With PBEsol+SOC, we obtain for CoFe$_3$Ca$_2$Si$_4$ (C222) a DOS within ~0.4 eV of E$_F$ of 0.834 states/eV per atom, a largest atomic spin magnetic moment of 1.448 μ_B and a maximum absolute local orbital moment of 0.044 μ_B.
Calculations on NaKSbH (P3m1) with r2SCAN+D3(BJ)-ATM yield a ΔH$_f$ of -0.38 eV per atom.
With GGA-PBEsol, we obtain for Ga$_2$RhZn$_3$ (Immm) a DOS within ~0.2 eV of E$_F$ of 0.344 states/eV per atom, a shear modulus (VRH average) of 40.88 GPa, an E$_{VRH}$ of 107.4 GPa, a Poisson's ratio ν$_H$ in the Hill approximation of 0.314, a polycrystalline longitudinal sound velocity of 4.411 km/s and a transverse sound velocity v$_t$ of the polycrystalline aggregate of 2.298 km/s.
Calculations on SnGaHf$_4$N$_2$ (P$\bar{6}$m2) with r²SCAN yield a DOS within ~0.2 eV of E$_F$ of 0.378 states/eV per atom.
With GGA-PBEsol, we obtain for Cu$_3$NiMg$_2$ (R$\bar{3}$m) a DOS within ~0.2 eV of E$_F$ of 0.357 states/eV per atom, a shear modulus (VRH average) of 53.68 GPa, an E$_{VRH}$ of 139.1 GPa, a stiffness matrix element C11 of 190.5 GPa, a stiffness matrix element C12 of 79.08 GPa and a stiffness matrix element C13 of 70.42 GPa.
Experiment gives unstrained GaMo2C (MAX phase, P63/mmc) a = 3.01, c = 13.18 Å. Experiment gives unstrained GaMo2C (P63/mmc) a density of 8.79 g/cm³ (theoretical density from lattice parameters). Calculations on MAX-phase GaMo$_2$C (uniaxial strain ∥ [1$\bar{1}$00]: -1%) with r²SCAN yield a lattice parameter c of 13.17 Å, a density ρ of 8.626 g/cc, a mean nearest-neighbor separation of 2.267 Å, a minimum distance from C to its nearest neighbors of 2.108 Å, a distance from C to its farthest first-shell neighbor of 2.116 Å and a mean transverse normal strain of 0.269 %.
With GFN1-xTB (tight binding), we obtain for SiGe$_3$C$_6$ (Cm) (remark: doubtful: the cell and its end members may not have kept one structure) a ΔE$_{mix}$ vs. C2/m Si$_2$C$_3$ and C2/m Ge$_2$C$_3$ of 1.535 meV atom⁻¹.
In experiments on Sb2O4 (phase not stated), the formation enthalpy is -213 kcal/mol (298 K). With MACE-MPA-0 (machine-learned potential), we obtain for clinocervantite (SbO$_2$) a ΔH$_f$ of -1.55 eV per atom.